Calculated properties

DFT-PBEsol gives a Zn_{Al} center (12-fold site) in monoclinic Al6Pd5 in C2/m, #12 (1 in 30) a N(E) within ~0.4 eV of EF of 0.324 states/eV per atom.

PET-OMat-S (machine-learned potential) gives the (11-20) surface of LaNiCuGa in R3m (8.4 Å film) a surface formation energy of 1.12 J m⁻².

mBEEF predicts that orthorhombic GaB2As2Sb in Imm2, #44 has a N(E) within ~0.2 eV of EF of 0.059 states/eV per atom.

r2SCAN+D3(BJ) gives a two-dimensional (2D) nanosheet of PtHf3S8 an ionization potential (IP) of 6.52 eV.